Formula, Space group, Method, Result
Cd2PdLi, Fm-3m, DFT-r2SCAN, electron occupation of the 4d subshell per palladium atom 9.6; band center ε_4d − EF of occupied Pd states -2.89 eV; electron occupation of the 4d subshell per cadmium atom 10; band center ε_4d − EF of occupied Cd states -9.07 eV
Al3Ni20B6, Fm-3m, DFT-r2SCAN, electron occupation of the 3d subshell per nickel atom 8.8; band center ε_3d − EF of occupied Ni states -2.28 eV; electron occupation of the 3p subshell per aluminum atom 2.4; band center ε_3p − EF of occupied Al states -4.23 eV; electron occupation of the 2p subshell per boron atom 2.8; band center ε_2p − EF of occupied B states -4.90 eV